Simulation summary

At the HSE06-D3(BJ)//r²SCAN+rVV10 level, the reaction CH4(g) + H* → CH3* + H2(g) (exchange with a surface group; the two bonds swap partners) at a surface Si atom on H-covered 4H-SiC(11-20) (1.07 nm² cell) (remark: its k-points omit Γ, so the gap may be too wide) shows a position of the reacted slab's lowest empty electronic state relative to E_vac after release of any product gas of -1.36 eV.
According to HSE06-D3(BJ)//r²SCAN+rVV10, the etch step (*Ge)GeF3 + HF(g) → *GeH + GeF4(g) (HF breaking the last Ge-Ge back bond) on Ge(111), with one H on each top Ge atom (1.25 nm² cell) (remark: its k-points omit Γ, so the gap may be too wide) has a bottom of the slab's unoccupied states relative to vacuum at the end of the step, with any evolved gas removed of -3.06 eV.
At the HSE06-D3(BJ)//r²SCAN+rVV10 level, the etch step (*Ge)(*Si)(*SiH)GeF + HF(g) + H2O(g) → (*Ge)(*Si)GeF2 + *SiH2 + H2O(g) (HF breaking the Ge-Si dimer bond, with H2O as the proton's relay) on Si0.5Ge0.5(100)-(2×1), with one H on each dimer atom (at the Ge that starts bonded to F at 1.77, Si at 2.40, Si at 2.46 and Ge at 2.44 Å, whose 2.46 Å bond breaks, 1.22 nm² cell) (remark: its k-points omit Γ, so the gap may be too wide; one random arrangement of the alloy) shows a bottom of the slab's unoccupied states relative to vacuum at the end of the step, with any evolved gas removed of -3.52 eV.
At the r²SCAN+rVV10 level, the etch step (*Si)2(*SiI)SiI + H2O(g) → (*Si)2(*SiI)Si(OH) + HI(g) (H2O replacing I) on Si(100)-(2×1), with one I on each dimer atom (1.18 nm² cell) (remark: includes the strain of a crowded layer; its k-points omit Γ, so the gap may be too wide) shows a bottom of the slab's unoccupied states relative to vacuum at the end of the step, with any evolved gas removed of -4.12 eV.
At the HSE06-D3(BJ)//r²SCAN+rVV10 level, the reaction O-GeH3* + NH3 → O-GeH2(NH2)* + H2 (co-reactant's ligand exchange; following O-H* + Ge2H6 → O-GeH3* + GeH4; the grafted Ge is bonded to one O of the surface; GeH3 = germyl) on α-cristobalite SiO2(101) with 4.9 single silanols per nm² (1.63 nm² cell) shows a position of the reacted slab's lowest empty electronic state relative to E_vac after release of any product gas of -0.93 eV.
According to HSE06-D3(BJ)//r²SCAN+rVV10, the reaction N-Ta(NH2)2(NMe2)2* + NH3 → N-Ta(NH2)3(NMe2)* + HNMe2 (co-reactant's ligand exchange; following N-H* + Ta(NMe2)5 → N-Ta(NMe2)4* + HNMe2 and then N-Ta(NMe2)4* + NH3 → N-Ta(NH2)(NMe2)3* + HNMe2 and then N-Ta(NH2)(NMe2)3* + NH3 → N-Ta(NH2)2(NMe2)2* + HNMe2; the grafted Ta is bonded to one NH of the surface) on β-phase Si3N4(0001) at coverages of 6.0 NH2 nm⁻² and 6.0 NH nm⁻² (1.50 nm² supercell) has a position of the reacted slab's lowest empty electronic state relative to E_vac after release of any product gas of -0.86 eV.
At the HSE06-D3(BJ)//r²SCAN+rVV10 level, the reaction N-H* + AlMe3 → N-AlMe2* + CH4 (first ligand exchange) on aminated monoclinic HfO2(001), with 3.8 bridging NH2 and 3.8 bridging OH per nm² (1.06 nm² supercell) shows a position of the reacted slab's lowest empty electronic state relative to E_vac after release of any product gas of -1.99 eV.
At the r²SCAN+rVV10 level, the reaction C2H5* + H* → C2H6(g) (recombinative desorption) at two bonded surface atoms (Ga-C2H5 and P-H) on otherwise clean GaP(110) (1.25 nm² supercell) (remark: its k-points omit Γ, so the gap may be too wide) shows a position of the reacted slab's lowest empty electronic state relative to E_vac after release of any product gas of -3.92 eV.